Computed values

AM05 run on TiNbSi2As2 in P4mm, vanadium incorporated on the Ti sublattice, 1-in-4 replacement finished: density of states N(E) averaged over approximately EF ± 0.4 eV = 0.304 states/eV per atom